Relaxed structures from a DFT study of a neutral Sb atom on Si's site in clean Si(001)-2×1, with its top layer of As

They can include metastable forms and reference structures, such as a clean host or a free molecule. Learned potentials proposed many of the starting structures, and made any amorphous part.

A slab (As16H32SbSi207, net moment 1 μB), relaxed in r2SCAN+rVV10 with the first 64 atoms held:
256
Lattice="15.3748 0 0 0 15.3748 0 0 0 32.5" pbc="T T F"
H 1.133 1.922 6
H 2.711 1.922 6
H 4.977 1.922 6
H 6.554 1.922 6
H 8.82 1.922 6
H 10.398 1.922 6
H 12.664 1.922 6
H 14.242 1.922 6
H 1.133 5.766 6
H 2.711 5.766 6
H 4.977 5.766 6
H 6.554 5.766 6
H 8.82 5.766 6
H 10.398 5.766 6
H 12.664 5.766 6
H 14.242 5.766 6
H 1.133 9.609 6
H 2.711 9.609 6
H 4.977 9.609 6
H 6.554 9.609 6
H 8.82 9.609 6
H 10.398 9.609 6
H 12.664 9.609 6
H 14.242 9.609 6
H 1.133 13.453 6
H 2.711 13.453 6
H 4.977 13.453 6
H 6.554 13.453 6
H 8.82 13.453 6
H 10.398 13.453 6
H 12.664 13.453 6
H 14.242 13.453 6
Si 0 1.922 6.968
Si 3.844 1.922 6.968
Si 7.687 1.922 6.968
Si 11.531 1.922 6.968
Si 0 5.766 6.968
Si 3.844 5.766 6.968
Si 7.687 5.766 6.968
Si 11.531 5.766 6.968
Si 0 9.609 6.968
Si 3.844 9.609 6.968
Si 7.687 9.609 6.968
Si 11.531 9.609 6.968
Si 0 13.453 6.968
Si 3.844 13.453 6.968
Si 7.687 13.453 6.968
Si 11.531 13.453 6.968
Si 0 0 8.327
Si 3.844 0 8.327
Si 7.687 0 8.327
Si 11.531 0 8.327
Si 0 3.844 8.327
Si 3.844 3.844 8.327
Si 7.687 3.844 8.327
Si 11.531 3.844 8.327
Si 0 7.687 8.327
Si 3.844 7.687 8.327
Si 7.687 7.687 8.327
Si 11.531 7.687 8.327
Si 0 11.531 8.327
Si 3.844 11.531 8.327
Si 7.687 11.531 8.327
Si 11.531 11.531 8.327
Si 1.922 0 9.681
Si 5.766 0 9.688
Si 9.609 0 9.68
Si 13.452 0.001 9.688
Si 1.922 3.844 9.68
Si 5.766 3.844 9.688
Si 9.609 3.844 9.68
Si 13.453 3.844 9.688
Si 1.922 7.687 9.68
Si 5.766 7.687 9.688
Si 9.609 7.687 9.68
Si 13.453 7.687 9.688
Si 1.922 11.531 9.681
Si 5.766 11.531 9.688
Si 9.609 11.531 9.68
Si 13.452 11.53 9.688
Si 1.922 1.922 11.036
Si 5.767 1.922 11.05
Si 9.61 1.922 11.035
Si 1.922 5.766 11.035
Si 5.766 5.766 11.05
Si 9.609 5.766 11.034
Si 13.452 5.766 11.05
Si 1.922 9.609 11.036
Si 5.767 9.609 11.05
Si 9.61 9.609 11.035
Si 1.921 13.453 11.038
Si 5.766 13.453 11.05
Si 9.609 13.453 11.034
Si 13.45 13.453 11.047
Si 13.453 1.922 11.051
Si 13.453 9.609 11.051
Si 0.009 1.923 12.402
Si 3.836 1.922 12.401
Si 7.698 1.922 12.402
Si 11.522 1.922 12.402
Si 0.008 5.765 12.401
Si 3.836 5.765 12.401
Si 7.697 5.765 12.401
Si 11.521 5.765 12.401
Si 0.009 9.609 12.402
Si 3.837 9.609 12.401
Si 7.698 9.609 12.402
Si 11.522 9.609 12.402
Si 0.003 13.453 12.399
Si 3.837 13.453 12.402
Si 7.697 13.453 12.401
Si 11.52 13.453 12.401
Si 0.01 -0.001 13.759
Si 3.834 0.001 13.76
Si 7.703 0 13.76
Si 11.515 0 13.76
Si 0.013 3.845 13.762
Si 3.832 3.844 13.761
Si 7.703 3.844 13.761
Si 11.516 3.844 13.761
Si 0.013 7.686 13.761
Si 3.832 7.687 13.76
Si 7.703 7.687 13.761
Si 11.516 7.687 13.761
Si 0.009 11.532 13.758
Si 3.834 11.53 13.76
Si 7.703 11.531 13.76
Si 11.515 11.531 13.76
Si 5.77 0.001 15.092
Si 13.449 0.004 15.091
Si 1.923 3.845 15.147
Si 5.768 3.844 15.091
Si 13.451 3.846 15.092
Si 1.923 7.686 15.147
Si 5.768 7.687 15.091
Si 13.451 7.685 15.092
Si 1.921 11.536 15.139
Si 5.77 11.53 15.092
Si 13.449 11.527 15.091
Si 1.921 15.37 15.14
Si 9.61 0.001 15.151
Si 9.609 3.844 15.151
Si 9.609 7.686 15.151
Si 9.609 11.53 15.151
Si 5.769 1.924 16.44
Si 13.444 1.927 16.441
Si 5.767 5.766 16.44
Si 13.449 5.765 16.443
Si 5.769 9.607 16.439
Si 13.444 9.604 16.441
Si 5.774 13.453 16.438
Si 13.458 13.453 16.432
Si 1.915 1.915 16.506
Si 9.608 1.923 16.524
Si 1.925 5.766 16.521
Si 9.61 5.765 16.525
Si 1.915 9.616 16.505
Si 9.608 9.608 16.523
Si 1.936 13.453 16.516
Si 9.613 13.453 16.522
Si 3.878 1.91 17.819
Si 7.647 1.925 17.846
Si 15.329 1.919 17.829
Si 3.891 5.766 17.841
Si 7.644 5.765 17.843
Si 11.571 5.765 17.85
Si 15.332 5.765 17.836
Si 3.877 9.622 17.818
Si 7.647 9.605 17.846
Si 11.568 9.598 17.85
Si 15.329 9.611 17.829
Si 3.902 13.453 17.843
Si 7.649 13.453 17.843
Si 11.582 13.453 17.832
Si 15.343 13.453 17.823
Si 11.568 1.932 17.85
Si 3.923 0.004 19.2
Si 7.633 0.002 19.203
Si 11.607 0 19.191
Si 3.891 3.823 19.177
Si 7.625 3.849 19.208
Si 15.304 3.839 19.188
Si 11.575 3.854 19.224
Si 3.89 7.709 19.176
Si 7.625 7.681 19.208
Si 11.575 7.677 19.224
Si 15.303 7.691 19.189
Si 3.923 11.528 19.199
Si 7.633 11.528 19.202
Si 11.607 11.531 19.19
Si 15.327 11.535 19.183
Si 15.327 15.37 19.182
Si 1.934 -0.001 20.418
Si 9.625 0.002 20.42
Si 1.912 3.836 20.414
Si 1.912 7.695 20.414
Si 1.934 11.532 20.418
Si 9.625 11.529 20.42
Si 9.59 3.86 20.479
Si 9.59 7.669 20.479
Si 5.781 0.01 20.696
Si 5.742 3.81 20.654
Si 13.453 3.841 20.684
Si 5.742 7.722 20.652
Si 13.452 7.689 20.684
Si 5.781 11.522 20.695
Si 13.474 11.539 20.664
Si 13.474 15.366 20.664
Si 1.939 1.919 21.723
Si 9.637 1.912 21.743
Si 1.869 5.766 21.704
Si 1.939 9.612 21.722
Si 9.636 9.618 21.743
Si 1.938 13.453 21.723
Si 9.63 13.452 21.718
Si 9.597 5.764 21.833
Si 5.589 5.767 21.945
Si 5.803 1.927 22.126
Si 13.486 1.904 22.072
Si 13.443 5.765 22.091
Si 5.801 9.605 22.125
Si 13.485 9.626 22.073
Si 5.782 13.453 22.093
Si 13.474 13.453 22.081
Si 0.195 1.915 23.246
Si 11.41 1.888 23.241
Si 3.6 5.766 23.221
Si 0.194 9.616 23.246
Si 11.408 9.642 23.241
Si 0.193 13.453 23.248
Si 7.886 13.452 23.241
Si 11.381 13.452 23.241
Si 3.683 1.922 23.252
Si 7.926 1.868 23.304
Si 0.152 5.766 23.253
Si 11.385 5.764 23.306
Si 3.682 9.609 23.253
Si 7.924 9.662 23.302
Si 3.683 13.452 23.252
Sb 7.693 5.763 23.597
As 3.211 0 24.679
As 0.638 3.841 24.673
As 11.062 3.77 24.71
As 3.192 3.851 24.665
As 0.638 7.691 24.672
As 3.192 7.679 24.666
As 11.057 7.759 24.71
As 0.657 11.533 24.678
As 3.21 11.531 24.679
As 10.922 11.547 24.678
As 8.365 11.579 24.687
As 8.367 15.325 24.687
As 0.658 15.373 24.678
As 10.924 15.357 24.677
As 8.579 3.528 24.939
As 8.572 7.998 24.934

A slab (As16H32SbSi207, net moment 0.6 μB), relaxed in r2SCAN+rVV10 with the first 64 atoms held:
256
Lattice="15.3748 0 0 0 15.3748 0 0 0 32.5" pbc="T T F"
H 1.133 1.922 6
H 2.711 1.922 6
H 4.977 1.922 6
H 6.554 1.922 6
H 8.82 1.922 6
H 10.398 1.922 6
H 12.664 1.922 6
H 14.242 1.922 6
H 1.133 5.766 6
H 2.711 5.766 6
H 4.977 5.766 6
H 6.554 5.766 6
H 8.82 5.766 6
H 10.398 5.766 6
H 12.664 5.766 6
H 14.242 5.766 6
H 1.133 9.609 6
H 2.711 9.609 6
H 4.977 9.609 6
H 6.554 9.609 6
H 8.82 9.609 6
H 10.398 9.609 6
H 12.664 9.609 6
H 14.242 9.609 6
H 1.133 13.453 6
H 2.711 13.453 6
H 4.977 13.453 6
H 6.554 13.453 6
H 8.82 13.453 6
H 10.398 13.453 6
H 12.664 13.453 6
H 14.242 13.453 6
Si 0 1.922 6.968
Si 3.844 1.922 6.968
Si 7.687 1.922 6.968
Si 11.531 1.922 6.968
Si 0 5.766 6.968
Si 3.844 5.766 6.968
Si 7.687 5.766 6.968
Si 11.531 5.766 6.968
Si 0 9.609 6.968
Si 3.844 9.609 6.968
Si 7.687 9.609 6.968
Si 11.531 9.609 6.968
Si 0 13.453 6.968
Si 3.844 13.453 6.968
Si 7.687 13.453 6.968
Si 11.531 13.453 6.968
Si 0 0 8.327
Si 3.844 0 8.327
Si 7.687 0 8.327
Si 11.531 0 8.327
Si 0 3.844 8.327
Si 3.844 3.844 8.327
Si 7.687 3.844 8.327
Si 11.531 3.844 8.327
Si 0 7.687 8.327
Si 3.844 7.687 8.327
Si 7.687 7.687 8.327
Si 11.531 7.687 8.327
Si 0 11.531 8.327
Si 3.844 11.531 8.327
Si 7.687 11.531 8.327
Si 11.531 11.531 8.327
Si 1.922 0 9.681
Si 5.766 0 9.688
Si 9.609 0 9.68
Si 13.453 0.001 9.687
Si 1.922 3.844 9.681
Si 5.765 3.844 9.688
Si 9.609 3.843 9.681
Si 13.453 3.844 9.688
Si 1.922 7.688 9.681
Si 5.766 7.687 9.688
Si 9.609 7.687 9.681
Si 13.453 7.687 9.688
Si 1.922 11.531 9.68
Si 5.766 11.531 9.688
Si 9.609 11.531 9.681
Si 13.453 11.53 9.687
Si 1.922 1.922 11.036
Si 9.61 1.922 11.036
Si 13.453 1.922 11.05
Si 1.922 5.766 11.036
Si 9.61 5.765 11.036
Si 13.453 5.766 11.05
Si 1.922 9.609 11.036
Si 9.609 9.609 11.036
Si 13.453 9.609 11.05
Si 1.922 13.453 11.036
Si 5.766 13.453 11.049
Si 9.609 13.453 11.036
Si 13.453 13.453 11.045
Si 5.766 1.922 11.05
Si 5.766 5.766 11.05
Si 5.766 9.609 11.05
Si 0.009 1.922 12.403
Si 3.836 1.921 12.402
Si 7.696 1.922 12.402
Si 11.523 1.921 12.402
Si 0.008 5.767 12.402
Si 3.835 5.765 12.402
Si 7.696 5.766 12.402
Si 11.523 5.764 12.402
Si 0.008 9.61 12.402
Si 3.835 9.609 12.402
Si 7.696 9.61 12.402
Si 11.522 9.609 12.403
Si 0.006 13.454 12.398
Si 3.836 13.452 12.401
Si 7.695 13.454 12.401
Si 11.525 13.452 12.398
Si 0.012 -0.002 13.759
Si 3.831 -0.001 13.761
Si 7.7 0 13.761
Si 0.013 3.845 13.762
Si 3.83 3.844 13.761
Si 7.702 3.844 13.761
Si 11.518 3.842 13.761
Si 0.013 7.689 13.761
Si 3.829 7.687 13.761
Si 7.701 7.687 13.761
Si 11.518 7.686 13.762
Si 0.012 11.534 13.759
Si 3.831 11.531 13.761
Si 7.7 11.532 13.761
Si 11.519 11.533 13.759
Si 11.52 15.371 13.759
Si 13.453 -0.001 15.092
Si 1.921 3.843 15.148
Si 5.766 3.842 15.091
Si 9.61 3.841 15.148
Si 13.454 3.844 15.093
Si 1.922 7.69 15.148
Si 5.765 7.688 15.091
Si 9.61 7.688 15.148
Si 13.452 7.687 15.093
Si 1.919 11.536 15.143
Si 5.766 11.533 15.093
Si 9.611 11.535 15.144
Si 13.453 11.532 15.092
Si 1.921 15.371 15.144
Si 5.765 15.373 15.093
Si 9.612 15.37 15.143
Si 5.766 1.922 16.44
Si 13.453 1.922 16.439
Si 5.766 5.765 16.436
Si 13.453 5.765 16.44
Si 5.765 9.609 16.44
Si 13.453 9.609 16.439
Si 5.766 13.453 16.445
Si 13.453 13.453 16.44
Si 1.915 1.917 16.512
Si 9.617 1.915 16.512
Si 1.92 5.767 16.519
Si 9.611 5.764 16.519
Si 1.914 9.616 16.512
Si 9.616 9.613 16.512
Si 1.924 13.453 16.521
Si 9.608 13.452 16.521
Si 3.881 1.91 17.83
Si 7.652 1.906 17.828
Si 11.577 1.92 17.839
Si 15.33 1.919 17.839
Si 3.887 5.769 17.835
Si 7.645 5.762 17.835
Si 11.573 5.767 17.841
Si 15.333 5.764 17.841
Si 3.88 9.625 17.828
Si 7.651 9.621 17.83
Si 11.576 9.611 17.839
Si 15.329 9.611 17.839
Si 3.887 13.455 17.845
Si 7.645 13.45 17.846
Si 11.572 13.454 17.837
Si 15.335 13.451 17.837
Si 3.908 0.002 19.209
Si 11.595 -0.001 19.199
Si 3.88 3.835 19.179
Si 7.653 3.829 19.179
Si 11.596 3.843 19.197
Si 15.31 3.841 19.199
Si 3.878 7.702 19.179
Si 7.651 7.695 19.179
Si 11.596 7.689 19.199
Si 15.31 7.688 19.197
Si 3.906 11.533 19.207
Si 7.624 11.528 19.209
Si 11.593 11.533 19.197
Si 15.312 11.531 19.199
Si 7.626 15.372 19.207
Si 15.313 15.372 19.197
Si 1.921 -0.001 20.432
Si 1.914 3.837 20.439
Si 9.616 3.835 20.439
Si 1.915 7.695 20.439
Si 9.617 7.694 20.439
Si 1.918 11.532 20.432
Si 9.611 11.531 20.432
Si 9.613 15.373 20.433
Si 5.769 3.689 20.593
Si 5.762 7.842 20.593
Si 13.455 3.839 20.682
Si 13.452 7.692 20.682
Si 5.766 11.543 20.696
Si 13.453 11.536 20.677
Si 5.766 15.362 20.696
Si 13.453 15.369 20.677
Si 1.916 1.917 21.743
Si 9.617 1.916 21.744
Si 1.876 5.766 21.732
Si 9.656 5.764 21.732
Si 1.915 9.614 21.744
Si 9.615 9.613 21.743
Si 1.92 13.453 21.736
Si 9.611 13.452 21.736
Si 5.768 1.887 22.133
Si 13.454 1.912 22.083
Si 13.453 5.765 22.082
Si 5.764 9.644 22.133
Si 13.453 9.618 22.083
Si 5.766 13.453 22.113
Si 13.453 13.453 22.092
Sb 5.766 5.765 22.168
Si 0.16 1.912 23.258
Si 3.653 1.917 23.279
Si 7.881 1.919 23.282
Si 11.374 1.907 23.259
Si 0.145 5.766 23.266
Si 11.387 5.764 23.266
Si 0.158 9.624 23.258
Si 3.651 9.612 23.281
Si 7.878 9.614 23.279
Si 11.372 9.618 23.258
Si 0.173 13.454 23.258
Si 3.662 13.453 23.265
Si 7.87 13.452 23.266
Si 11.359 13.452 23.258
Si 3.464 5.768 23.404
Si 8.068 5.762 23.406
As 0.578 3.833 24.697
As 10.96 3.829 24.695
As 0.573 7.701 24.695
As 10.954 7.697 24.697
As 0.632 11.539 24.691
As 3.186 11.538 24.699
As 8.346 11.537 24.7
As 10.899 11.534 24.689
As 0.632 15.371 24.69
As 3.186 15.368 24.7
As 8.346 15.367 24.699
As 10.899 15.366 24.691
As 3.126 3.806 24.762
As 8.411 3.805 24.767
As 3.122 7.725 24.766
As 8.406 7.725 24.763

A slab (As16H32SbSi207), relaxed in r2SCAN+rVV10 with the first 64 atoms held:
256
Lattice="15.3748 0 0 0 15.3748 0 0 0 32.5" pbc="T T F"
H 1.133 1.922 6
H 2.711 1.922 6
H 4.977 1.922 6
H 6.554 1.922 6
H 8.82 1.922 6
H 10.398 1.922 6
H 12.664 1.922 6
H 14.242 1.922 6
H 1.133 5.766 6
H 2.711 5.766 6
H 4.977 5.766 6
H 6.554 5.766 6
H 8.82 5.766 6
H 10.398 5.766 6
H 12.664 5.766 6
H 14.242 5.766 6
H 1.133 9.609 6
H 2.711 9.609 6
H 4.977 9.609 6
H 6.554 9.609 6
H 8.82 9.609 6
H 10.398 9.609 6
H 12.664 9.609 6
H 14.242 9.609 6
H 1.133 13.453 6
H 2.711 13.453 6
H 4.977 13.453 6
H 6.554 13.453 6
H 8.82 13.453 6
H 10.398 13.453 6
H 12.664 13.453 6
H 14.242 13.453 6
Si 0 1.922 6.968
Si 3.844 1.922 6.968
Si 7.687 1.922 6.968
Si 11.531 1.922 6.968
Si 0 5.766 6.968
Si 3.844 5.766 6.968
Si 7.687 5.766 6.968
Si 11.531 5.766 6.968
Si 0 9.609 6.968
Si 3.844 9.609 6.968
Si 7.687 9.609 6.968
Si 11.531 9.609 6.968
Si 0 13.453 6.968
Si 3.844 13.453 6.968
Si 7.687 13.453 6.968
Si 11.531 13.453 6.968
Si 0 0 8.327
Si 3.844 0 8.327
Si 7.687 0 8.327
Si 11.531 0 8.327
Si 0 3.844 8.327
Si 3.844 3.844 8.327
Si 7.687 3.844 8.327
Si 11.531 3.844 8.327
Si 0 7.687 8.327
Si 3.844 7.687 8.327
Si 7.687 7.687 8.327
Si 11.531 7.687 8.327
Si 0 11.531 8.327
Si 3.844 11.531 8.327
Si 7.687 11.531 8.327
Si 11.531 11.531 8.327
Si 1.922 0.001 9.679
Si 5.765 0 9.688
Si 9.609 0 9.68
Si 13.453 0 9.688
Si 1.922 3.844 9.68
Si 5.765 3.844 9.688
Si 9.609 3.844 9.68
Si 13.453 3.843 9.688
Si 1.922 7.687 9.68
Si 5.765 7.688 9.688
Si 9.609 7.687 9.68
Si 13.453 7.688 9.688
Si 1.922 11.53 9.679
Si 5.765 11.531 9.688
Si 9.609 11.531 9.68
Si 13.453 11.531 9.688
Si 1.922 1.922 11.036
Si 9.609 1.922 11.036
Si 1.922 5.766 11.035
Si 9.609 5.766 11.036
Si 1.922 9.609 11.036
Si 9.609 9.609 11.036
Si 1.922 13.453 11.03
Si 5.765 13.453 11.05
Si 9.609 13.453 11.035
Si 13.454 13.453 11.05
Si 5.765 1.922 11.051
Si 13.454 1.922 11.051
Si 5.765 5.766 11.051
Si 13.454 5.765 11.051
Si 5.765 9.609 11.051
Si 13.454 9.609 11.051
Si 0.01 1.923 12.403
Si 3.834 1.921 12.403
Si 7.696 1.922 12.402
Si 11.523 1.92 12.402
Si 0.01 5.766 12.402
Si 3.834 5.765 12.402
Si 7.696 5.766 12.402
Si 11.523 5.765 12.402
Si 0.009 9.61 12.403
Si 3.834 9.609 12.403
Si 7.696 9.611 12.402
Si 11.522 9.609 12.402
Si 0.012 13.454 12.398
Si 3.832 13.452 12.398
Si 7.696 13.454 12.4
Si 11.522 13.452 12.4
Si 7.701 0 13.761
Si 0.016 3.845 13.762
Si 3.828 3.844 13.762
Si 7.7 3.845 13.76
Si 11.519 3.842 13.761
Si 0.016 7.687 13.762
Si 3.828 7.686 13.761
Si 7.7 7.689 13.761
Si 11.518 7.686 13.76
Si 0.018 11.534 13.758
Si 3.825 11.533 13.759
Si 7.701 11.533 13.76
Si 11.518 11.531 13.761
Si 0.018 15.373 13.759
Si 3.826 15.371 13.758
Si 11.518 15.373 13.76
Si 5.764 3.843 15.09
Si 9.61 3.842 15.147
Si 13.454 3.842 15.091
Si 5.764 7.689 15.091
Si 9.608 7.689 15.147
Si 13.454 7.688 15.091
Si 5.761 11.537 15.086
Si 9.609 11.534 15.149
Si 13.457 11.537 15.086
Si 5.762 15.369 15.086
Si 9.609 15.372 15.149
Si 13.457 15.368 15.086
Si 1.922 -0.001 15.153
Si 1.923 3.845 15.153
Si 1.921 7.686 15.153
Si 1.922 11.532 15.153
Si 5.754 1.916 16.428
Si 13.464 1.914 16.428
Si 5.761 5.766 16.439
Si 13.457 5.765 16.439
Si 5.754 9.617 16.428
Si 13.464 9.616 16.428
Si 5.763 13.454 16.441
Si 13.455 13.452 16.441
Si 1.922 1.923 16.524
Si 9.61 1.921 16.519
Si 1.922 5.766 16.526
Si 9.609 5.766 16.515
Si 1.921 9.608 16.525
Si 9.609 9.61 16.519
Si 1.922 13.453 16.525
Si 9.609 13.453 16.525
Si 3.887 1.923 17.843
Si 7.633 1.902 17.822
Si 11.586 1.907 17.823
Si 15.333 1.917 17.842
Si 3.89 5.767 17.846
Si 7.643 5.765 17.833
Si 11.575 5.766 17.833
Si 15.328 5.764 17.846
Si 3.886 9.614 17.842
Si 7.633 9.625 17.822
Si 11.585 9.629 17.822
Si 15.331 9.608 17.843
Si 3.889 13.454 17.843
Si 7.641 13.452 17.842
Si 11.578 13.454 17.842
Si 15.33 13.452 17.843
Si 3.906 0.002 19.204
Si 11.6 -0.001 19.205
Si 3.907 3.845 19.206
Si 7.587 3.828 19.172
Si 11.635 3.831 19.173
Si 15.313 3.84 19.203
Si 3.906 7.691 19.203
Si 7.584 7.7 19.173
Si 11.632 7.703 19.172
Si 15.311 7.686 19.206
Si 3.907 11.534 19.205
Si 7.619 11.532 19.204
Si 11.6 11.535 19.206
Si 15.313 11.53 19.204
Si 7.619 15.371 19.206
Si 15.312 15.372 19.205
Si 9.612 3.674 20.308
Si 9.607 7.857 20.308
Si 1.921 -0.001 20.434
Si 1.923 3.84 20.434
Si 1.92 7.691 20.434
Si 1.923 11.533 20.434
Si 9.61 11.549 20.428
Si 9.609 15.357 20.428
Si 5.761 3.838 20.7
Si 13.457 3.837 20.7
Si 5.762 7.694 20.7
Si 13.457 7.693 20.7
Si 5.761 11.535 20.691
Si 13.455 11.534 20.691
Si 5.764 15.372 20.691
Si 13.457 15.371 20.691
Si 1.922 1.919 21.738
Si 1.922 5.766 21.73
Sb 9.609 5.766 21.725
Si 1.922 9.612 21.738
Si 1.922 13.453 21.739
Si 9.609 13.453 21.744
Si 9.611 1.878 21.762
Si 9.608 9.653 21.762
Si 5.757 1.916 22.107
Si 13.462 1.915 22.107
Si 5.731 5.766 22.107
Si 13.487 5.764 22.107
Si 5.756 9.617 22.107
Si 13.461 9.615 22.107
Si 5.761 13.453 22.104
Si 13.458 13.452 22.104
Si 0.183 1.919 23.27
Si 3.661 1.919 23.269
Si 7.853 1.912 23.274
Si 11.367 1.91 23.276
Si 0.195 5.767 23.272
Si 3.648 5.764 23.273
Si 0.183 9.613 23.27
Si 3.661 9.612 23.269
Si 7.851 9.621 23.275
Si 11.365 9.619 23.274
Si 0.178 13.454 23.267
Si 3.667 13.451 23.267
Si 7.857 13.455 23.264
Si 11.362 13.45 23.264
Si 7.735 5.768 23.428
Si 11.484 5.763 23.429
As 0.646 0 24.699
As 0.645 3.842 24.697
As 3.197 3.84 24.7
As 8.328 3.807 24.747
As 10.891 3.802 24.75
As 0.647 7.691 24.7
As 3.198 7.689 24.697
As 10.89 7.724 24.747
As 0.645 11.533 24.697
As 3.198 11.531 24.699
As 8.331 11.538 24.699
As 10.885 11.534 24.7
As 3.199 15.373 24.697
As 8.333 15.372 24.701
As 10.888 15.368 24.699
As 8.327 7.729 24.75
